When Ac(BH$_4$)$_3$ (space group Fm$\bar{3}$c, cubic) is calculated with DFT-r2SCAN, the energy above the hull (EAH) is 0.0 meV atom⁻¹, the cohesion energy is 3.49 eV atom⁻¹, the density ρ is 2.05 g/cc and the formation energy E$_f$ calculated with spin–orbit coupling (SOC) is -0.354 eV atom⁻¹.